Simulation summary

At the HSE06 hybrid DFT level, a pair made of a vanadium-for-Si substitution and a Mg-for-Si substitution in 4H-silicon carbide (4H polytype, charge -2, spin 1/2, on the quasi-cubic site of Si and the quasi-cubic site of Si, about C1 symmetry, nucleus: Si with 4 C at 1.81 to 1.91 Å, 3.1 Å from the atom with the most spin) (remark: the isotropic part lacks core polarization) shows a ²⁹Si Fermi contact term of -24.0 MHz and a ²⁹Si dipolar hyperfine coupling T (A∥ = a_iso + 2T) of -1.32 MHz.
According to PBEsol on HSE06 geometries, Au on Si's site next to Ge on Si's site in diamond cubic Si in Fd-3m (charge 0, spin 3/2, about C3v symmetry, nucleus: Si with 4 Si at 2.34 to 2.36 Å, 3.87 Å from the atom with the most spin, mean of 6 alike) (remark: the ground state is unsure; the isotropic part lacks core polarization) has a ²⁹Si Fermi contact term of -3.79 MHz and a ²⁹Si dipolar hyperfine coupling T (A∥ = a_iso + 2T) of -1.22 MHz.
According to DD-PBE0 on HSE06 geometries, Os on Si's site in β-Si3N4 in P63/m (charge -1, spin 1/2, about Cs symmetry, nucleus: Si with 4 N at 1.67 to 1.73 Å, 3.15 Å from the atom with the most spin) (remark: the isotropic part lacks core polarization) has a ²⁹Si Fermi contact term of -11.6 MHz and a ²⁹Si dipolar hyperfine coupling T (A∥ = a_iso + 2T) of -1.41 MHz.